Q: What does PBE give for the (11-20) surface of LiCuHBr (R3m) (3.8 Å film)?
A: The valence band maximum below the vacuum level is 5.27 eV.

Measurements on PbCsBr3 (orthorhombic perovskite, Pnma) find an ionisation energy of 5.3 eV (polycrystalline film, measured in air, photoelectron spectroscopy in air).
Task: estimate the PBEsol result for the (010) face of orthorhombic PbCsBr3 (t_film = 9.1 Å).
Answer: valence band maximum below the vacuum level 5.90 eV

Q: What does PBE give for the (10-11) face of AlGaO3 (R-3, #148) (t_film = 12.2 Å)?
A: The valence band maximum below the vacuum level is 7.05 eV.

Q: What does PBEsol give for the (111) surface of diamond cubic Si (Fd-3m) (12.6 Å film, hydrogen-capped)?
A: The valence band maximum below the vacuum level is 4.74 eV.

Measurements on SnS2 (P-3m1) find an ionisation energy of 6.44 eV (single crystal, 300 K, slight surface contamination, possible band bending, XPS).
Q: What does PBE0@PBE give for a 2D form of 2H-SnS2 (P-3m1, #164) (layer count 2)?
A: The valence band maximum below the vacuum level is 7.65 eV.

Task: estimate the PBE result for a 2D form of GaSe.
Answer: valence band maximum below the vacuum level 5.57 eV

Q: What does HSE06@PBE give for the (11-20) face of ordered CdSe0.5Te0.5 (P3m1, #156) (t_film = 8.9 Å)?
A: The valence band maximum below the vacuum level is 6.04 eV.

Task: estimate the LDA result for the (11-20) face of Be2CaAs2 (P-3m1, #164) (t_film = 5.7 Å).
Answer: valence band maximum below the vacuum level 4.38 eV